Computed values

With RPBE, we obtain for Sc3As2(013) (space group #62) an E_ad of N using RPBE of -2.81 eV. With DD-r2SCANH, we obtain for M-ErTaO4 (remark: 4f levels left out) a theoretical band gap E_g of 6.7 eV.